{"compound": "TiSi (titanium monosilicide)", "space_group": "Cmmm, no. 65", "system": "uniaxial strain ε = +2% along [010]", "method": "DFT-r2SCAN", "lowest zone-center optical phonon frequency (negative if imaginary) [cm⁻¹]": 124.4}
{"compound": "ε-indium monoselenide", "method": "SevenNet-0+D3(BJ) (machine-learned potential)", "lowest zone-center optical phonon frequency (negative if imaginary) [cm⁻¹]": 11.35}